DFT results

monoclinic strontium magnesium hydride (Sr2Mg3H10) (#12) by r²SCAN -> decomposition energy per H2 released 0.78 eV per molecule, weight fraction released as H2 in the first step 0.78 %
tetragonal sodium beryllium hydride (Na3BeH5) (#140) by r2SCAN+rVV10 (remark: the crystal is unstable) -> decomposition energy per H2 released 0.98 eV per molecule
cubic lithium yttrium ruthenium hydride (LiYRuH6) (#216) by r²SCAN -> decomposition energy per H2 released 1.48 eV per molecule, weight fraction released as H2 in the first step 1.61 %
orthorhombic magnesium aluminum hydride (MgAlH5) (#20) by r²SCAN (remark: the crystal is unstable) -> decomposition energy per H2 released 0.14 eV per molecule